First-principles data

| crystal | space group | case | method | emission width at 300 K (electron capture at charge 0) [eV] |
|---|---|---|---|---|
| Sr3P6O6N8 | P-3 | N on O's site | r2SCAN with HSE06 band edges | 0.80 |